Task: estimate the r²SCAN result for the tungsten molybdenum nitride W4MoN5 (P-6m2, #187) (under biaxial strain of -1.5% in the (11-20) plane).
Answer: ε_⊥ (normal to the (11-20) plane) 1.098 %

Task: estimate the HSE06 result for hexagonal WO3 (P6/mmm) (+2% biaxial strain in the (11-20) plane).
Answer: ε_⊥ (normal to the (11-20) plane) -0.614 %

Task: estimate the GGA-PBEsol result for corundum-type Mg4Ta2O9 (P-3c1, #165) (under biaxial strain of +1% in the (11-20) plane).
Answer: ε_⊥ (normal to the (11-20) plane) -0.725 %

Task: estimate the r²SCAN result for the nickel chromium tin oxide NiCr2SnO6 (R3, #146) (under biaxial strain of -0.75% in the (11-20) plane).
Answer: ε_⊥ (normal to the (11-20) plane) 0.649 %

Task: estimate the r²SCAN result for In3Ga3P2As4 (P3m1, #156) (under biaxial strain of +0.8% in the (11-20) plane).
Answer: ε_⊥ (normal to the (11-20) plane) -0.475 %

Task: estimate the r²SCAN result for intermetallic YZnPb (P63/mmc, #194) (under biaxial strain of -2.25% in the (11-20) plane).
Answer: ε_⊥ (normal to the (11-20) plane) 1.520 %

Q: What does GGA-PBEsol give for NaPuCO5 (P63/mmc) (+3.6% biaxial strain in the (11-20) plane)?
A: The ε_⊥ (normal to the (11-20) plane) is -1.480 %.

Q: What does GGA-PBEsol give for intermetallic CeZnIn (P63/mmc, #194) (under biaxial strain of +0.75% in the (11-20) plane)?
A: The ε_⊥ (normal to the (11-20) plane) is -0.449 %.

Q: What does r²SCAN give for hexagonal-diamond Ge (P63/mmc) (+1.5% biaxial strain in the (11-20) plane)?
A: The ε_⊥ (normal to the (11-20) plane) is -0.531 %.

Q: What does r²SCAN give for Sc4C2SbAs (P-6m2) (+0.5% biaxial strain in the (11-20) plane)?
A: The ε_⊥ (normal to the (11-20) plane) is -0.537 %.

Q: What does r²SCAN give for RhSn4 (P3121) (+1% biaxial strain in the (11-20) plane)?
A: The ε_⊥ (normal to the (11-20) plane) is -0.827 %.

Q: What does HSE06 give for In2Al5P6As (R3m, #160) (under biaxial strain of +1.5% in the (11-20) plane)?
A: The ε_⊥ (normal to the (11-20) plane) is -0.887 %.